Computed values

HSE06 ΔSCF run on 4H-SiC(11-20) with an overlayer of SiO2, Si atom (bonded to 2 O at 1.56 to 1.65 Å, 1 H at 1.81 Å and 1 C at 1.82 Å; 2.2 Å from the defect's centre; 0.8 Å into the amorphous SiO2 from the interface) at an O vacancy (charge +2; 0.6 Å into the amorphous SiO2 from the interface) in a stack (remark: atoms' shifts narrowly missed their lab check; one small model of the interface; the frozen core made Si's shifts 12% too large in test molecules) finished: ΔEB(Si 2p) relative to the same atom in the defect-free system = 1.74 eV
HSE06 ΔSCF on r2SCAN geometries run on 4H-SiC, Se_{C} center, 4H polytype, charge 0, on the C site with 4 Si at 1.88 to 1.90 Å, atom: Si with 3 C at 1.86 Å, 1 Se at 2.47 Å and 3 Si at 2.50 to 2.51 Å, 2.5 Å from the defect (remark: such values missed their lab check; the frozen core may make Si's shifts 10 to 20% too large) finished: Si 2p XPS chemical shift vs. the equivalent site in the defect-free crystal = -1.13 eV, Si 2p core-level shift with respect to the site-averaged pristine bulk value = -1.15 eV
PBEsol ΔSCF on HSE06 geometries run on monoclinic HfO2(001) on amorphous SiO2, Si atom (bonded to 3 O at 1.62 to 1.64 Å and 1 Si at 2.32 Å; 1.4 Å from the defect's centre; 6.7 Å into the amorphous SiO2 from the other interface) at an O vacancy (charge 0; 6.2 Å into the amorphous SiO2 from the interface) in a stack (remark: atoms' shifts narrowly missed their lab check; one small model of the interface; the frozen core made Si's shifts 12% too large in test molecules) finished: ΔEB(Si 2p) relative to the same atom in the defect-free system = -0.70 eV, Si 2p initial-state shift referenced to the same atom without the defect = -0.32 eV, screening part of the defect-induced Si 2p core-level shift (same atom, with vs. without the defect) = -0.38 eV
PBEsol ΔSCF on HSE06 geometries run on Si(001) with an overlayer of SiO2 (model 3), Si atom (bonded to 3 Si at 2.35 to 2.46 Å; 2.4 Å from the defect's centre; 2.5 Å into the Si from the interface) at a Si vacancy with added 2 H (charge 0; 3.4 Å into the Si from the interface) in a stack (remark: atoms' shifts narrowly missed their lab check; one small model of the interface; the frozen core made Si's shifts 12% too large in test molecules) finished: ΔEB(Si 2p) relative to the same atom in the defect-free system = 0.06 eV, Si 2p initial-state shift referenced to the same atom without the defect = 0.43 eV, screening part of the defect-induced Si 2p core-level shift (same atom, with vs. without the defect) = -0.37 eV
HSE06 ΔSCF run on amorphous SiO2 on an amorphous InGaZnO4 substrate (structural model 2), Si atom (bonded to 4 O at 1.58 to 1.78 Å; 2.8 Å from the defect's centre; 5.4 Å into the amorphous SiO2 from the interface) at an O vacancy (charge +2; 5.7 Å into the amorphous SiO2 from the interface) in a stack (remark: atoms' shifts narrowly missed their lab check; one small model of the interface; atoms move off their sites; the frozen core made Si's shifts 12% too large in test molecules) finished: Si 2p binding energy shift relative to the average inside the defect-free amorphous SiO2 = 2.51 eV
r2SCAN ΔSCF on HSE06 geometries run on La-doped HfO2/SiO2 on Si(001), Si atom (bonded to 1 F at 1.59 Å, 1 O at 1.64 Å and 2 Si at 2.36 Å; bonded to the added F; 0.5 Å into the Si from the Si/SiO2 interface at the channel's lower face) at a Si dangling bond (backed by two Si and one O) with added F (charge 0; 0.2 Å into the amorphous SiO2 from the Si/SiO2 interface at the channel's lower face) in a stack (remark: atoms' shifts narrowly missed their lab check; one small model of the interface; the frozen core made Si's shifts 12% too large in test molecules) finished: Si 2p XPS chemical shift from the mean binding energy inside the defect-free silicon = 2.03 eV
r2SCAN ΔSCF on HSE06 geometries run on pseudomorphic Si0.5Ge0.5/Si(001), Si atom (bonded to 3 Si at 2.35 to 2.42 Å; 2.1 Å from the defect's centre; 2.0 Å into the Si from the interface) at a Si vacancy (charge -2; 3.4 Å into the Si from the interface) in a stack (remark: atoms' shifts narrowly missed their lab check; one small model of the interface; the frozen core made Si's shifts 12% too large in test molecules; includes this model's interface dipole) finished: Si 2p XPS peak shift towards higher binding energy from the mean peak position inside defect-free Si0.5Ge0.5 = -0.91 eV
HSE06 ΔSCF run on HfO2/SiO2 dielectric stack on the (001) surface of Si0.75Ge0.25 constrained in plane to the Si lattice constant, Si atom (bonded to 1 H at 1.49 Å, 1 O at 1.68 Å, 1 Si at 2.34 Å and 1 Ge at 2.42 Å; bonded to the added H; 0.3 Å into the Si0.75Ge0.25 from the Si0.75Ge0.25/SiO2 interface at the channel's upper face) at an O vacancy with added H and OH (charge 0; 0.2 Å into the amorphous SiO2 from the Si0.75Ge0.25/SiO2 interface at the channel's upper face) in a stack (remark: atoms' shifts narrowly missed their lab check; one small model of the interface; the alloy is an ordered stand-in; the frozen core made Si's shifts 12% too large in test molecules) finished: ΔEB(Si 2p) relative to the same atom in the defect-free system = -0.72 eV
HSE06 ΔSCF run on orthorhombic Hf0.5Zr0.5O2(100) on amorphous SiO2, Si atom (bonded to 2 O at 1.65 to 1.74 Å, 1 Hf at 2.60 Å and 1 Zr at 2.76 Å; 1.0 Å from the defect's centre; 0.1 Å into the amorphous SiO2 from the interface) at an O vacancy (charge -2; 0.4 Å into the orthorhombic Hf0.5Zr0.5O2 from the interface) in a stack (remark: atoms' shifts narrowly missed their lab check; one small model of the interface; the alloy is an ordered stand-in; the frozen core made Si's shifts 12% too large in test molecules) finished: Si 2p binding energy shift relative to the average inside the defect-free amorphous SiO2 = -4.24 eV
PBEsol ΔSCF on HSE06 geometries run on GaN capped with SiO2 on its polar surfaces, Si atom (bonded to 3 O at 1.58 to 1.79 Å and 1 N at 1.74 Å; 1.9 Å from the defect's centre; 1.0 Å into the amorphous SiO2 from the interface at the N face (000-1) of GaN) at an O vacancy (charge +2; 2.7 Å into the amorphous SiO2 from the interface at the N face (000-1) of GaN) in a stack (remark: atoms' shifts narrowly missed their lab check; one small model of the interface; the frozen core made Si's shifts 12% too large in test molecules) finished: Si 2p binding energy shift relative to the average inside the defect-free amorphous SiO2 = 1.35 eV, initial-state Si 2p CLS vs. the mean line of the defect-free a-SiO2 interior = 2.04 eV, ΔBE(Si 2p), final-state component, w.r.t. avg. BE inside defect-free a-SiO2 = -0.69 eV
PBEsol ΔSCF on HSE06 geometries run on film of SiO2 on (001) Si0.75Ge0.25 fully strained to Si, Si atom (bonded to 3 O at 1.63 to 1.65 Å and 1 Si at 2.38 Å; 2.2 Å from the defect's centre; 0.1 Å into the amorphous SiO2 from the interface) at a Si vacancy (charge 0; 2.0 Å into the Si0.75Ge0.25 from the interface) in a stack (remark: atoms' shifts narrowly missed their lab check; one small model of the interface; the alloy is an ordered stand-in; atoms move off their sites; the frozen core made Si's shifts 12% too large in test molecules; includes this model's interface dipole) finished: Si 2p XPS peak shift towards higher binding energy from the mean peak position inside defect-free Si0.75Ge0.25 = 2.66 eV, initial-state part of ΔEB(Si 2p) w.r.t. the mean EB of interior sites in Si0.75Ge0.25 with the defect absent = 1.53 eV, final-state contribution to the Si 2p binding-energy shift relative to the mean line inside defect-free Si0.75Ge0.25 = 1.13 eV
HSE06 ΔSCF run on HfO2 on (001) silicon, Si atom (bonded to 1 O at 1.74 Å and 2 Si at 2.42 to 2.43 Å; 0.0 Å from the defect's centre; 0.1 Å into the Si from the interface) at a Si dangling bond (backed by two Si and one O) (charge -1; 0.1 Å into the Si from the interface) in a stack (remark: atoms' shifts narrowly missed their lab check; one small model of the interface; the frozen core made Si's shifts 12% too large in test molecules) finished: Si 2p XPS chemical shift from the mean binding energy inside the defect-free silicon = -0.30 eV
r2SCAN ΔSCF on HSE06 geometries run on ZrO2/SiO2 gate stack on Si(001), Si atom (bonded to 3 O at 1.62 to 1.66 Å and 1 Si at 2.51 Å; 1.2 Å from the defect's centre; 2.5 Å into the amorphous SiO2 from the Si/SiO2 interface at the channel's upper face) at an O vacancy (charge 0; 2.2 Å into the amorphous SiO2 from the Si/SiO2 interface at the channel's upper face) in a stack (remark: atoms' shifts narrowly missed their lab check; one small model of the interface; the frozen core made Si's shifts 12% too large in test molecules; includes this model's interface dipole) finished: Si 2p XPS chemical shift from the mean binding energy inside the defect-free silicon = 3.09 eV